DFT results

Task: estimate the DFT (r2SCAN) result for the neutral point defect B_i in PdSrSb (P63/mmc) (24-atom supercell, referenced to the pure elements) (remark: doubtful).
Answer: formation energy 1.46 eV

Task: estimate the EAM (force field) result for the WTa(311) surface (Fd-3m) (3.9 Å thick film).
Answer: surface energy 2.81 J/m2

Q: What does DFT (r2SCAN) give for the neutral point defect V_Cd in Zn5CdMg2O8 (P3m1) (supercell size: 64 atoms)?
A: The mean outward shift of the defect site's first shell of neighbours is -0.006 Å and the largest shift of a host atom is 1.497 Å.

Q: What does PBEsol+D3(BJ) give for the (10-10) surface of CdHgS2 (R-3m) (4.7 Å film) (remark: doubtful)?
A: The work function is 5.24 eV.

Q: What does hybrid DFT (HSE06) give for the point defect Ag_Zn in stannite ZnCu2SiTe4 (1/4 substitution) (remark: doubtful: it includes the strain energy of another functional's geometry)?
A: The substitution energy is 1.14 eV.

Task: estimate the DFT (PBEsol) result for Pt substituting for Pd (site 2 of 3) in Zr3Pd4 (R-3) (1 in 16).
Answer: substitution energy -0.56 eV

Task: estimate the rVV10 result for Sb12Se2Te21 (P1) (far pair).
Answer: shortest distance between the two Se atoms 5.896 Å

Q: What does PET-OMat-S (machine-learned potential) give for Sc4MgC2S (P-6m2)?
A: The shear modulus (Hill average) is 37.61 GPa, the Young's modulus (Hill average) is 96.19 GPa, the elastic constant C11 is 172.1 GPa, the elastic constant C12 is 46.79 GPa, the elastic constant C13 is 23.52 GPa and the elastic constant C33 is 131.1 GPa.

Q: What does DFT-LDA give for a sheet of YHBrI (P63mc) (2 layers) (remark: doubtful)?
A: The ionization potential is 6.02 eV.

Q: What does DFT (PBEsol) give for TiSc2As3 (I4/mmm) (remark: without LO-TO splitting)?
A: The highest zone-center phonon is 285 cm-1.

Task: estimate the DD-PBE0 result for As substituting for S (next to 6 Mg) in Mg6CdZnS8 (P4/mmm) (1 in 16).
Answer: calculated gap between filled and empty levels 0.000 eV

Q: What does hybrid DFT (HSE06) give for the point defect Pb_Sb in Pd5TiSb (P4/mmm) (1/4 substitution)?
A: The density of states within about 0.4 eV of the Fermi level is 0.347 states/eV per atom.

Q: What does DFT (r2SCAN) give for the PtNb4(100) surface (Fmmm) (6.9 Å thick film)?
A: The work function is 3.75 eV.

Q: What does r2SCAN+SOC give for the SrAs(11-20) surface (P-6m2) (7.2 Å thick film) (remark: doubtful)?
A: The density of states within about 0.2 eV of the Fermi level is 0.444 states/eV per atom.

Q: What does DFT (PBEsol) give for the Cu2La2O5(010) surface (Pbam) (15.6 Å thick film)?
A: The surface energy is 0.65 J/m2.

Q: What does DFT (PBEsol) give for Ca10Bi4O3 (I4/mmm)?
A: The lattice constant a is 4.729 Å and the lattice constant c is 36.28 Å.

Task: estimate the DD-r2SCANH result for the point defect Li_In in In2Si2O7 (C2/m) (1/6 substitution).
Answer: calculated widest gap near the Fermi level 3.574 eV, calculated gap between filled and empty levels 1.636 eV, net spin moment of the cell 2 μB and largest spin moment on one atom 0.664 μB

Q: What does DFT-LDA give for the Y2CS(11-20) surface (P63/mmc) (3.7 Å thick film)?
A: The ionization potential is 3.61 eV.

Task: estimate the DFT (PBEsol) result for Ti2NbCo (Cmmm).
Answer: density of states within about 0.4 eV of the Fermi level 1.027 states/eV per atom, shear modulus (Hill average) 42.66 GPa, Young's modulus (Hill average) 117.8 GPa, Poisson's ratio (Hill average) 0.381, longitudinal speed of sound in a polycrystal 5.636 km/s and transverse speed of sound in a polycrystal 2.475 km/s

Task: estimate the r2SCAN+rVV10 result for the CoMgO3(0001) surface (R-3) (4.5 Å thick film) (remark: doubtful).
Answer: work function 3.68 eV

Task: estimate the hybrid DFT (HSE06) result for the neutral point defect V_Cu (site 4 of 4) in Cu7Au5 (C2/m) (supercell size: 36 atoms).
Answer: density of states within about 0.4 eV of the Fermi level 0.223 states/eV per atom

Q: What does DFT (r2SCAN) give for the SnPbO3(11-20) surface (R-3c) (8.7 Å thick film)?
A: The surface energy is 1.22 J/m2.

Q: What does optB88-vdW give for the Zn6NiIrBa2(10-10) surface (R-3m) (7.6 Å thick film) (remark: doubtful: it includes the strain energy of another functional's geometry)?
A: The surface energy is 1.22 J/m2.

Q: What does r2SCAN+D3(BJ) give for a 2D slab of AgGeSeS2 (C2/m) (2L)?
A: The mean distance to the nearest neighbour is 2.307 Å, the height between the outermost atoms is 18.18 Å and the mean spacing of the layers is 9.942 Å.

Q: What does DFT (PBEsol) give for the Co3Ti2Si(10-10) surface (P63/mmc) (4.1 Å thick film)?
A: The surface energy is 2.92 J/m2.

Task: estimate the DFT-LDA result for the double perovskite TaYSr2O6(010) surface (8.8 Å thick film) (remark: doubtful: it includes the strain energy of another functional's geometry).
Answer: surface energy 1.48 J/m2

Task: estimate the hybrid DFT (HSE06) result for the neutral point defect V_Te in a sheet of ZrSeTe (48-atom supercell, referenced to the pure elements) (remark: doubtful: it includes the strain energy of another functional's geometry).
Answer: formation energy 2.47 eV

Q: What does r2SCAN+SOC give for the neutral point defect V_Ir (7-fold site) in Cu2Ir7La3 (C2/m) (36-atom supercell, referenced to the pure elements) (remark: doubtful: it includes the strain energy of another functional's geometry)?
A: The formation energy is 1.73 eV.

Task: estimate the HISS result for Ti2HfSiC4 (P3m1).
Answer: electron effective mass 0.67 m_e

Task: estimate the AM05 result for V6TeSe (Pm-3).
Answer: density of states within about 0.4 eV of the Fermi level 0.626 states/eV per atom and energy of mixing from V3Te and V3Se in the Pm-3n structure 28.41 meV/atom

Task: estimate the WC result for the (100) surface of HfO2 (P42/nmc) (7.1 Å film) (remark: doubtful: it includes the strain energy of another functional's geometry).
Answer: surface energy 1.15 J/m2

Q: What does DFT (r2SCAN) give for the point defect Ni_Al (site 1 of 3) in Al3B3P4As2 (Cm) (1/6 substitution)?
A: The substitution energy is 0.71 eV.